Calculated properties

LDA run on BaYTe₂ [R-3m, no. 166] finished: near-Fermi-level density of states (DOS, window half-width ≈ 0.2 eV) = 0.438 states/eV per atom, average Fermi velocity = 5.924 10⁵ m/s
r2SCAN run on NaIr₂ [Fd-3m, no. 227], lattice parameters set to NaPt₂ values finished: near-Fermi-level density of states (DOS, window half-width ≈ 0.2 eV) = 1.608 states/eV per atom, polarization-averaged intraband plasma energy = 3.834 eV, ρ_0λ averaged over transport directions = 12.22 10⁻¹⁶ Ω m²
PBEsol+SOC run on B20 MnSi [P213] finished: near-Fermi-level density of states (DOS, window half-width ≈ 0.2 eV) = 0.688 states/eV per atom, largest atomic spin magnetic moment = 1.044 μB, maximum absolute m_orb over all atomic sites = 0.033 μB; vs experimental value: ordered moment 0.4 μB (cubic B20, for Mn, helimagnetic ordered state)
r2SCAN run on D022 vanadium trialuminide [I4/mmm, no. 139], +1.6% axial strain along [100] at fixed cross-section finished: near-Fermi-level density of states (DOS, window half-width ≈ 0.2 eV) = 0.218 states/eV per atom, average Fermi velocity = 2.018 10⁵ m/s, elastic strain energy = 2.812 meV atom⁻¹, uniaxial stress (+ tensile, − compressive) = 3.830 GPa
r2SCAN run on MgYSn₂ [P4/mmm, no. 123], [001]–[110] shear strain: +2.25% finished: near-Fermi-level density of states (DOS, window half-width ≈ 0.2 eV) = 0.433 states/eV per atom, average Fermi velocity = 7.478 10⁵ m/s, elastic strain energy = 1.021 meV atom⁻¹, shear component of the stress tensor = 0.602 GPa
r2SCAN run on ZrWVN₂ [Cc, no. 9] finished: near-Fermi-level density of states (DOS, window half-width ≈ 0.2 eV) = 0.467 states/eV per atom
optB88-vdW run on Ti₂Se [P4/nmm, no. 129] finished: near-Fermi-level density of states (DOS, window half-width ≈ 0.2 eV) = 1.032 states/eV per atom
r2SCAN run on D022 TaNi₃ [I4/mmm, no. 139], -3.6% biaxial (001) strain at constant perpendicular cell length finished: near-Fermi-level density of states (DOS, window half-width ≈ 0.2 eV) = 0.341 states/eV per atom, average Fermi velocity = 4.751 10⁵ m/s, elastic strain energy = 59.67 meV atom⁻¹, average in-plane stress (tensile positive) = -24.17 GPa
r2SCAN run on ordered Sn₀.₅Ge₀.₂₅Si₀.₂₅ [Pmm2, no. 25], -0.75% (001) biaxial strain finished: near-Fermi-level density of states (DOS, window half-width ≈ 0.2 eV) = 0.034 states/eV per atom, elastic strain energy = 1.006 meV atom⁻¹, average in-plane stress (tensile positive) = -0.780 GPa
HSE06 run on ZnScZr₂ [P4mm, no. 99] finished: near-Fermi-level density of states (DOS, window half-width ≈ 0.2 eV) = 0.832 states/eV per atom, average Fermi velocity = 2.358 10⁵ m/s
r2SCAN run on Cu5Si [P-62m], -3% uniaxial strain along [11-20] finished: near-Fermi-level density of states (DOS, window half-width ≈ 0.2 eV) = 0.278 states/eV per atom, elastic strain energy = 3.431 meV atom⁻¹, uniaxial stress (+ tensile, − compressive) = -2.844 GPa
HISS run on PdInNiSn₂ [P3m1, no. 156] finished: near-Fermi-level density of states (DOS, window half-width ≈ 0.2 eV) = 0.326 states/eV per atom